First-principles data

crystal  system  functional  closest approach of the molecule's Cl to any surface Ru atom [Å]  closest approach of the molecule's Hf to any surface Ru atom [Å]  Δz of the precursor's Hf from the undisturbed layer's top heavy atom, positive above it [Å]  sum of the Bader net atomic charges over the adsorbed molecule [e]
Ru (0001), bare  HfCl4 adsorbed on a full inhibitor layer of (dimethylamino)trimethylsilane (bound by SiMe3(NMe2) → SiC5H14N* + ½ H2; 1.9 per nm²), less one molecule per cell,, 1.57 nm² cell  r²SCAN+rVV10  2.48  2.55  -2.3  -0.50